DFT (r2SCAN) gives CuP3Si2 [No. 9] (gap: HSE06, wavelength: 589, thickness: 500) a theoretical Kane energy of the transition across the least direct gap of 0.00 eV.
r2SCAN+rVV10 gives NaMg2PBr2 [P-3m1] (gap: G0W0, wavelength: 589, thickness: 500) a theoretical Kane energy of the transition across the least direct gap of 4.77 eV.
DFT (r2SCAN) gives Bi2GeTeO8 [P-1] (gap: HSE06, wavelength: 589, thickness: 500) a theoretical Kane energy of the transition across the least direct gap of 0.13 eV.
DFT (PBE) predicts that HoScS3 [R32] (gap: HSE06, wavelength: 589, thickness: 500) (remark: 4f levels left out) has a theoretical Kane energy of the transition across the least direct gap of 0.77 eV.
r2SCAN+rVV10 gives Cs2HfLi2Te4 [No. 21] (gap: HSE06, wavelength: 589, thickness: 500) a theoretical Kane energy of the transition across the least direct gap of 0.32 eV.
DFT (r2SCAN) gives KTl2BSe3 [P21/m] (gap: HSE06, wavelength: 589, thickness: 500) a theoretical Kane energy of the transition across the least direct gap of 0.02 eV.
r2SCAN+rVV10 gives BaSrS4 [C2] (gap: HSE06, wavelength: 589, thickness: 500) a theoretical Kane energy of the transition across the least direct gap of 0.02 eV.
DFT (r2SCAN) predicts that FORh [No. 84] (gap: HSE06, wavelength: 589, thickness: 500) has a theoretical Kane energy of the transition across the least direct gap of 0.00 eV.